When FeGa2Cl8 in C2/c is calculated with r2SCAN+U+rVV10, the electron effective mass along the b axis is 9.8 m0.